Calculated properties

[DFT-PBEsol] monoclinic N2 S2 Sr5 (#12): formation energy from the elements = -1.3 eV per atom
[DFT-PBEsol] Sr5Sn2, (001) film, about 8 Å thick: work function Φ = 3.0 eV
[MACE-MPA-0 (machine-learned potential)] monoclinic strontium hafnium iridium oxide (Sr2HfIrO6) (#12), neutral Sr_i center, relative to the pure elements, supercell of 30 atoms: formation enthalpy = 2.8 eV
[HISS] orthorhombic magnesium cadmium mercury telluride (Mg2CdHg2Te5) (#21) (remark: doubtful: it includes the strain energy of another functional's geometry): alloy formation enthalpy from the I-4m2 parent compounds Mg2Cd3Te5 and Mg2Hg3Te5 = 1.242 meV atom⁻¹
[HSE06+D3(BJ)] NbCoTe2 (P3m1): calculated Eg = 0.8 eV
[rev-vdW-DF2] monoclinic O1 S2 Se3 Sn4 Te2 (#6): V/N = 25 A^3/atom
[DFT-PBEsol] FeCo5Al4 (P4/mmm): net magnetic moment μ = 0.5 μB per atom
[DFT-r2SCAN] orthorhombic Ni1 P3 Si2 (#44), (100) surface plane, 7.0 Å thick film: γ_surf = 1.0 J/m²
[DFT-PBEsol] tetragonal B1 P1 Se4 (#82), neutral P_i center, 30-atom simulation cell (remark: doubtful): net μ_spin per cell = 0.327 μB, largest on-site spin moment = 0.056 μB
[DFT-PBEsol] monoclinic Ag10 S1 Se1 Te4 (#5): formation energy from the elements = 0.0 eV per atom
[BEEF-vdW] trigonal strontium calcium zinc silicide (SrCaZn2Si2) (#164), (11-20) surface plane, 6.3 Å thick film: N(E) within ~0.2 eV of EF = 0.489 states/eV per atom
[DFT-r2SCAN] Sn4GeTe5 (C2/m), neutral Sn-on-Te antisite (site 3 of 3), 30-atom cell: mean radial displacement of the defect's first coordination shell (positive outward) = -0.140 Å, largest displacement of a host atom = 0.278 Å
[r2SCAN+rVV10] trigonal Mo1 Se3 Te1 Ti1 (#156), S_Se center (site 2 of 3), 1 in every 12 substituted: N(E) within ~0.4 eV of EF = 0.335 states/eV per atom
[r2SCAN+rVV10] beta-indium monoselenide, B_Se center, 1 in every 16 substituted: lattice parameter along the a axis = 4.015 Å, cell parameter along the c axis = 16.82 Å, mean dopant–neighbour distance over the 3 closest atoms = 2.272 Å, change in average atomic volume = -1.184 %
[r2SCAN+rVV10] 16H polytype of CdI2 (P63mc), sheet, 3 layers: ionization energy = 6.7 eV
[DFT-HSE06] monoclinic ordered Cd0.5Zn0.5Te (#8), Al_Zn center (site 3 of 4), 1 in every 12 substituted (remark: doubtful: the cell, or its vacuum, may be too small for this result): calculated largest energy gap near the Fermi level = 1.200 eV
[DFT-PBEsol] orthorhombic lanthanum scandium lutetium sulfide (LaScLu2S6) (#31): formation energy from the elements = -2.0 eV per atom
[DFT-HSE06] Y6FeSn2 (P-62m), (10-10) surface, 7.0 Å film (remark: doubtful: it includes the strain energy of another functional's geometry): γ_surf = 1.2 J/m²
[DFT (LDA)] NbW3S7Te (P3m1), neutral S vacancy (site 1 of 7), 36-atom cell, from the pure elements (remark: doubtful: it includes the strain energy of another functional's geometry): formation enthalpy = 4.4 eV
[MACE-MPA-0 (machine-learned potential)] triclinic tungsten iron sulfide (W3FeS4) (#2): θD from elastic constants = 291.3 K
[DFT-r2SCAN] orthorhombic scandium indium nitride (Sc2InN) (#63), (001) surface plane, 11.2 Å thick film: nearest-neighbor distance averaged over all atoms = 2.370 Å, film thickness t from the outermost nuclear positions = 9.711 Å, minimum distance between any two atoms = 2.153 Å
[DFT (LDA)] HfPd9Sn2 (P4/mmm), As substituting for Sn, 1 in 4 (remark: doubtful: it includes the strain energy of another functional's geometry): substitutional energy = 1.5 eV
[PET-OMAD-S (machine-learned potential)] RbNbI5Cl (P1): bulk modulus = 9 GPa
[DFT-r2SCAN] tetragonal intermetallic TiMoSn (#139), neutral V_Sn center, relative to the pure elements, supercell of 30 atoms: formation enthalpy = 1.6 eV
[r2SCAN+SOC] Sc2Pd2Sn (P4/mbm), (100) surface, 7.5 Å film (remark: doubtful: it includes the strain energy of another functional's geometry): γ_surf = 1.4 J/m²
[DFT-PBEsol] V10Mn (C2/m), (100) surface, 13.7 Å film: work function Φ = 3.9 eV
[rMS-RPBEl] A15 trivanadium silicide, Be_Si center, 1 in every 8 substituted: N(E) within ~0.4 eV of EF = 1.249 states/eV per atom
[r2SCAN+rVV10] trigonal H2 S1 Se1 Y2 (#164), (11-20) surface plane, 7.5 Å thick film: conduction band minimum below the vacuum level = 3.0 eV
[DFT (LDA)] NbS2, sheet: N(E) within ~0.4 eV of EF = 0.501 states/eV per atom
[DFT-HSE06] Rb2PdP2 (Cmcm), neutral P interstitial, 30-atom cell, from the pure elements: formation enthalpy = 0.5 eV
[r2SCAN+SOC] tetragonal intermetallic Y2Pd2In (#127), (100) surface plane, 7.7 Å thick film: work function Φ = 3.1 eV
[vdW-DF2] KAlS2 (C2/c), neutral S vacancy, 32-atom cell, from the pure elements (remark: doubtful: it includes the strain energy of another functional's geometry): formation enthalpy = 3.4 eV